DFT results

## Pt in place of one Ru atom in the top plane of the Ru(10-10) surface
rev-vdW-DF2 results
remark: this method missed its lab check on pure metals
substitution energy (Pt taken from solid Pt, Ru returned to solid Ru): -0.75 eV
segregation energy (from the like site 4.6 Å deep, negative if this site is favored): -0.69 eV

## α-cristobalite SiO2(101) at a coverage of 4.9 NH2 nm⁻², band of the Hf-N stretch of N bonded to two C and Hf (mixed with the rock of CH3 bonded to C; rock of CH3 bonded to N; 2 modes per cell) at the reacting site after the step N-H* + Hf(NEtMe)4 → N-Hf(NEtMe)3* + HNEtMe, lateral cell size 1.6 nm²
rev-vdW-DF2 results
remark: not checked against measurements; one of several forms of this termination; the product may have lower forms
infrared intensity (per cell, field normal to the surface): 5.6 km/mol

## 2-atom Ir cluster on bare C54-TiSi2(001), lowest-energy configuration found, surface reaction allowed
RPBE results
remark: the same calculation in r2SCAN+rVV10 missed its lab check; may include a change of the surface itself; it reacts with the surface, and a lower structure may well be missing; the thin slab distorts; the surface is metastable, as it has a lower form
binding energy per atom against isolated adatoms (positive if bound): -0.23 eV
energy per atom relative to the bulk metal: -0.79 eV
binding energy per atom against free atoms (positive if bound): 7.32 eV

## aqueous Ga(OH)2(H2O)-AsH2 + OH⁻ reaction (Ga–As cleavage, GaAs cluster model), hydrolysis reaction, 4 additional explicit waters, etchant concentration 1 mol/L
r2SCAN-D4/SMD//B3LYP-D4 results
remark: this method missed its lab check; rough, as its top isn't a saddle; the metal has fewer neighbors than in many solids, so may react far more easily than its film; the metal may hold too few waters; ωB97M-V's barriers on metals are below measured ones
Gibbs energy barrier at 25 °C (largest rise from the reactants or any minimum reached first): 81.5 kJ/mol
log10 of the Eyring rate per bond in s⁻¹ (25 °C, 1 mol/L of etchant): -1.5

## amorphous In-Ga-Zn oxide (In:Ga:Zn = 2:1:3), Zn atom (bonded to 4 O; 3.49 Å from the defect) at interstitial H (charge +1; as a hydroxyl; nearest metals In at 2.3 Å, Zn at 2.5 Å, In at 2.6 Å, Zn at 3.0 Å and In at 3.1 Å)
r2SCAN results
remark: not checked against measurements; a learned potential made the glass; without the cell's charged background, about 0.2 eV higher per unit of positive charge; with the core hole its sign may differ
initial-state Zn 1s binding-energy shift (relative to its element's mean in the defect-free film): -0.02 eV
initial-state Zn 1s binding-energy shift (relative to the same atom without the defect): 0.07 eV

## gas-phase EI fragmentation pathway Zn(GeH3)Cl + e⁻ → Zn(GeH3) + Cl⁺ + 2e⁻
B2GP-PLYP-D3(BJ)//ωB97X-D3(BJ) results
remark: not checked against measurements
thermochemical threshold energy at 0 K: 17.37 eV

## layered hexagonal (held flat) AlN with Zn on 8.33% of the cation sites and V on 4.17% of the cation sites, stress-free, one quasi-random Al42Zn4V2N48 cell
LDA results
remark: not checked against measurements
energy relative to the wurtzite phase: 177.7 meV per formula unit

## reaction (EtCp)* → cyclo[C(CHCH3)CHCHCHCH]* + H* on Ni/Si-terminated NiSi(111)
harmonic transition-state theory on optB88-vdW//rev-vdW-DF2 results
remark: the same calculation in rev-vdW-DF2 missed its lab check on barriers; the barrier may be too low, as DFT didn't follow the whole path
log10 of the forward rate constant in s⁻¹ (200 °C): 0.4
log10 of the forward rate constant in s⁻¹ (300 °C): 2.7
log10 of the forward rate constant in s⁻¹ (400 °C): 4.2
log10 of the backward rate constant in s⁻¹ (300 °C, per site at unit coverages): 2.1

## a free-standing (011) film of 5 cation layers cut from polar orthorhombic (Pmn21) HfO2, indexed on a 3.4 × 5.1 × 3.8 Å cell, with 2 H2O taken up on each face per 43 Å² cell, faces named by its polarization as cut
r2SCAN+rVV10 results
remark: not checked against measurements; the film left that phase as it relaxed, and what it became depends on the search
mean bond length of OH bound to 2 cations (at the polarization's negative face): 2.19 Å
mean Bader charge of OH bound to 2 cations (at the polarization's negative face): -0.68 e
mean bond length of H2O bound to 1 cation (at the polarization's negative face): 2.30 Å
mean Bader charge of H2O bound to 1 cation (at the polarization's negative face): 0.00 e

## amorphous Ga2O3 (a-Ga2O3), Ga atom (neighbours O at 1.81, 1.83, 1.84 and 2.02 Å; nearest metal Ga at 2.88 Å; 4.67 Å from the defect) at an O vacancy holding one H (charge 0; as H on metal; the missing O was bonded to 3 Ga; nearest metals Ga at 1.8 Å, Ga at 2.0 Å, Ga at 2.6 Å, Ga at 2.7 Å and Ga at 3.0 Å)
r2SCAN results
remark: not checked against measurements; a learned potential made the glass; it may ionize in a larger cell; this method's Ga and In couplings were 30 to 70% too small in two measured radicals; the isotropic part lacks core polarization; this form is never the stable one in HSE06
isotropic ⁶⁹Ga hyperfine coupling: 185 MHz
principal ⁶⁹Ga hyperfine value (smallest in size): 177 MHz
principal ⁶⁹Ga hyperfine value (middle in size): 178 MHz
principal ⁶⁹Ga hyperfine value (largest in size): 199 MHz

## the reaction Ta(CH3O)(NH)* + H* → Ta(NH)* + CH3OH* on N-terminated ε-TaN(10-11)
r2SCAN+rVV10//rev-vdW-DF2 results
remark: this method puts whole depositions too far uphill
reaction energy (each species adsorbed separately): 2.10 eV

## H adatom on freestanding monolayer 1T-HfSe2
rev-vdW-DF2 results
remark: depends on the cell's size; not checked against measurements
formation energy when neutral (from H2 gas): 1.01 eV

## isolated neutral Be–Cd diatomic system, most stable electronic state found within the spin-unrestricted approach
scalar-relativistic r2SCAN results
expectation value of S² (0.4 Å apart): 2.03
expectation value of S² (0.45 Å apart): 2.02
expectation value of S² (0.5 Å apart): 2.02
expectation value of S² (0.6 Å apart): 2.03
expectation value of S² (0.7 Å apart): 2.02
expectation value of S² (0.8 Å apart): 2.01

## additional Cl atom in a-Ta4N5, in one cell, at the highest saddle of the easiest endless path, with nearby atoms Ta 2.47, N 2.53, N 2.55, Ta 2.55, N 2.58, Ta 2.60, Ta 2.78, N 2.81, Ta 2.81, Ta 2.96 Å away, without zero-point energy
PBEsol on rescaled r2SCAN geometries results
remark: not checked against measurements; a most stable site has a host atom moved to another place, and a lower one may have been missed; an unconverged hop may be higher; for H in metallic glasses such barriers are mostly above the measured ones; a learned potential made the glass
activation energy of diffusion: 3.23 eV

## indium and niobium co-doped Hf0.5Zr0.5O2, antipolar orthorhombic phase (Pbca), at 12.5% and 12.5% of cation sites, respectively, cell and ions relaxed to zero stress, single Hf12Zr12In4Nb4O64 SQS cell
r2SCAN results
remark: not checked against measurements
shortest edge of the pseudocubic cell: 5.014 Å
middle edge of the pseudocubic cell: 5.078 Å
longest edge of the pseudocubic cell: 5.239 Å

## zincblende aluminum arsenide in F-43m, tungsten on the aluminum site (W(Al))
HSE06 results
distance from the W atom to its nearest neighbour, As (charge +1): 2.46 Å
displacement of the W atom from the lattice site (charge +1): 0.05 Å
distance from the W atom to its nearest neighbour, As (charge 0): 2.49 Å
displacement of the W atom from the lattice site (charge 0): 0.05 Å
distance from the W atom to its nearest neighbour, As (charge -1): 2.50 Å
displacement of the W atom from the lattice site (charge -1): 0.01 Å

## amorphous multicomponent oxide with In, Ga and Zn cations in a mole ratio of 3:1:2, O atom (bonded to 1 In, 1 Ga and 2 Zn; 2.91 Å from the defect) at an O vacancy holding two H (charge +2; as one H on metal and a hydroxyl; the missing O was bonded to 2 In and 1 Ga; nearest metals Ga at 1.8 Å, In at 2.2 Å, In at 2.4 Å, Ga at 3.4 Å and Zn at 3.5 Å)
HSE06 on r2SCAN geometries results
remark: such values missed their lab check; a learned potential made the glass
quadrupole coupling C_Q of ¹⁷O: -3.02 MHz

## zincblende SiGe in F-43m, F(i) diffusion, an ordered alloy, path: the lowest for long-range travel, charge -1
r2SCAN results
remark: not checked against measurements
migration barrier at a hydrostatic volume change of -1.5%: 0.918 eV
migration barrier at a hydrostatic volume change of +1.5%: 0.901 eV
migration barrier at -2% biaxial strain in the (001) plane in the most favourable orientation: 0.851 eV
migration barrier at +2% biaxial strain in the (001) plane in the most favourable orientation: 0.751 eV
migration barrier at -1% strain under uniaxial stress along [110] in the most favourable orientation: 0.885 eV
migration barrier at +1% strain under uniaxial stress along [110] in the most favourable orientation: 0.814 eV

## additional Cl atom in a-WN, averaged over supercells, no ZPE correction
PBEsol on rescaled r2SCAN geometries results
remark: not checked against measurements; a most stable site has a host atom moved to another place, and a lower one may have been missed; the glass itself settled at a site, which makes this unsure; leaves out a cell with no converged saddle; for H in metallic glasses such barriers are mostly above the measured ones; a learned potential made the glass
activation energy of diffusion: 4.68 eV

## free-standing TiO2 in the rutile structure (P42/mnm, (110) slab, thickness = 2 cation layers), adsorbate-free
one-shot HSE06 on r2SCAN+rVV10 orbitals and geometries results
remark: not checked against measurements
surface energy (mean of both faces): 0.37 J/m²

## gas-phase dissociative ionization e⁻ + Si(iPr)F3 → SiF3 + iPr⁺ + 2 e⁻
ωB97M-V//ωB97X-D3(BJ) results
remark: not checked against measurements
thermochemical threshold energy at 0 K: 11.31 eV

## gas-phase reaction ZnCl(NEt2) → ZnCl(NHEt) + C2H4
transition-state theory on PBE0-D3(BJ) results
remark: not checked against measurements
log10 of the high-pressure rate constant in s⁻¹ (200 °C): -15.9
log10 of the high-pressure rate constant in s⁻¹ (300 °C): -10.7
log10 of the high-pressure rate constant in s⁻¹ (400 °C): -7.1

## Ir in Fm-3m, free-standing 0.68 nm thick (110) film, 5 atomic layers, with 9.5 O atoms/nm² adsorbed in an ordered layer on the top face
r2SCAN results
height of O above the film's highest atom: 1.38 Å
shortest distance from adsorbed O to Ir: 1.94 Å

## terbium-doped HfO2 in the polar Pca2_1 phase, Tb on 12.5% of cation sites with compensating V_O on 3.12% of O sites, cell and ions relaxed to zero stress, single Hf28Tb4O62 SQS cell
HSE06 results
remark: not checked against measurements; 4f levels left out
calculated band gap (counting any defect levels): 5.41 eV